Computed values

With DFT (PBE), we obtain for a free-standing 2D crystal of SnNb₂Se₆ a vacuum work function of 5.12 eV.
With r2SCAN meta-GGA, we obtain for a free-standing 2D crystal of Ca₂FeO₃Cl a vacuum work function of 4.54 eV.
Calculations on a free-standing 2D crystal of GeSSe with DFT-LDA (remark: doubtful) yield a vacuum work function of 6.07 eV.
With r2SCAN meta-GGA, we obtain for a free-standing 2D crystal of TiSnTaS₆ (biaxially strained in plane by +1.2%) (remark: doubtful) a vacuum work function of 5.82 eV.
With DFT (PBEsol), we obtain for a free-standing 2D crystal of Cr₃S₄ (same cell size and shape as Cr₃Se₄) a vacuum work function of 5.53 eV.
With DFT (PBE), we obtain for a free-standing 2D crystal of TiZrSe₂Te₂ (remark: doubtful) a vacuum work function of 4.96 eV.
With DFT (PBEsol), we obtain for a sheet of HfTiSe2Te2 (+1.2% uniaxial strain in its plane, at right angles to a shortest lattice vector) a vacuum work function of 5.04 eV.
With DFT (PBE), we obtain for a free-standing 2D crystal of SnSeTe (remark: doubtful) a vacuum work function of 5.34 eV.
With DFT-LDA, we obtain for a free-standing 2D crystal of YCI (biaxially strained in plane by -1.2%) a vacuum work function of 4.62 eV.
With DFT (PBEsol), we obtain for a free-standing 2D crystal of HfVS₄ (same cell size and shape as HfVSe₄) a vacuum work function of 5.97 eV.
Calculations on a free-standing 2D crystal of GeBi₂S₂Te₂ (biaxially strained in plane by +1%) with DFT (PBEsol) (remark: doubtful) yield a vacuum work function of 5.37 eV.
Calculations on a free-standing 2D crystal of Ga₂STe₂ (same cell size and shape as Sb₂STe₂) with PBE+D3(BJ) (remark: doubtful) yield a vacuum work function of 6.04 eV.
Calculations on a free-standing 2D crystal of ordered ReS₀.₅Se₁.₅ with r2SCAN meta-GGA (remark: doubtful) yield a vacuum work function of 4.24 eV.
Calculations on a sheet of FeS with HSE06 hybrid DFT (remark: doubtful: this k-mesh is coarse for a metal) yield a vacuum work function of 4.87 eV.
With r2SCAN meta-GGA, we obtain for a free-standing 2D crystal of TaNbTe₂Se₂ a vacuum work function of 5.32 eV.
With r2SCAN+rVV10, we obtain for a free-standing 2D crystal of TaSe₂ a vacuum work function of 4.77 eV.